Calculated properties

With HSE06, we obtain for a Zn-on-Al substitution neighboring a Hf-on-Al substitution (Zn_Al–Hf_Al) in AlN (charge +1, spin 1/2, about Cs symmetry, nucleus: Al with 4 N at 1.87 to 1.90 Å, 1.9 Å from the atom with the most spin) (remark: the isotropic part lacks core polarization) a principal ²⁷Al hyperfine value (smallest in size) of -22.5 MHz, a principal ²⁷Al hyperfine value (middle in size) of -25.4 MHz and a principal ²⁷Al hyperfine value (largest in size) of -26.1 MHz.